DFT results

We ran an index that was given by hand on Ga4BiSb3 (I-42m) (gap: HSE06, wavelength: 365, period: 100, width: 30, height: 150) (remark: with an index that was given by hand) and found that its transmittance of the wire-grid polariser at a wavelength of 365 nm is 58 %, its film RI at 365 nm is 4.01 and its imaginary refractive index k of the film at 365 nm is 2.48.

We ran an index that was given by hand on tetragonal GaAlBi₂ (I4̄2d, #122) (gap: HSE06, wavelength: 365, period: 100, width: 30, height: 150) (remark: with an index that was given by hand) and found that its transmittance of the wire-grid polariser at a wavelength of 365 nm is 58 %, its film RI at 365 nm is 4.01 and its imaginary refractive index k of the film at 365 nm is 2.47.

When orthorhombic ScHf₂Ir₂PtSnBiTe (Imm2, #44) is calculated with Meep, on r²SCAN with the gap of HSE06, the transmittance of the wire-grid polariser at a wavelength of 365 nm is 58 %.

We ran Meep, on r²SCAN on hexagonal W₂ReC₃ (P6̄2c, #190) and found that its transmittance of the wire-grid polariser at a wavelength of 365 nm is 58 %.